Computed values

Q: What does HSE06 give for the (010) surface of V3C2 [Cmcm] (18.6 Å film)?
A: The theoretical band gap is 0.00 eV.

Q: What does HSE06 give for ScCo4Sb2 (100) [P42/mnm, #136] (3.6 Å thick)?
A: The theoretical band gap is 0.00 eV.